{"compound": "CoNi", "space_group": "P4/nmm", "method": "r²SCAN", "worst-axis ρ0λ [×10⁻¹⁶ Ω m²]": 7.34, "spin polarization P of the electric current [%]": 44}
{"compound": "SrNi₄Zn₈", "space_group": "I4/mmm", "method": "r²SCAN", "G [GPa]": 37.3, "Young's modulus [GPa]": 100, "Poisson's ratio": 0.34, "D_calc [g/cm^3]": 7.58, "bulk modulus of elasticity [GPa]": 107, "AU": 1.7}
{"compound": "Co₅Si", "space_group": "Cmmm", "method": "r²SCAN", "position of the reflectivity dip [nm]": 480, "reflectivity at the dip [%]": 49}
{"compound": "GaNb(PO₄)₂(SO₄)", "space_group": "Cc", "method": "r²SCAN", "conduction-band density-of-states effective mass [m_0]": 5.3, "effective density of states for electrons at T = 300 K [per cm³]": 3e+20, "energy separation to the next conduction band [eV]": 0.05, "effective mass of holes [m_0]": 5.4, "hole density-of-states effective mass [m_0]": 7.6, "effective density of states in the valence band at 300 K [per cm³]": 5.3e+20}